First-principles data

(001)-oriented silicon (2×1 surface, bare apart from the active site), band of the Si-H stretch of SiH bonded to three Si (one mode per cell) at the reacting site after the step SiH2* → SiH* + H* (bridging neighbouring atoms of two dimers in one row (Si and Ge)), cell area 2.4 nm²
functional: PBEsol
remark: not checked against measurements; the product may have lower forms; rough, from few k-points
infrared intensity per cell, sum of the two in-plane polarizations: 8.6 km/mol

amorphous SiO$_{2}$ surface with 4.1 OH groups per nm², band of the antisymmetric deformation of CH3 bonded to Si (4 modes per cell) at the reacting site after the step O-H* + O-SiMe2(NMe2)* → (O)2SiMe2* + HNMe2 (earlier: SiMe2(NMe2)2 binds at O-H and loses NMe2 as HNMe2), cell area 1.5 nm²
functional: PBEsol
remark: not checked against measurements; one small patch, and a learned potential made the glass; the product may have lower forms
IR intensity per cell from the dynamic dipole normal to the surface: 5.1 km/mol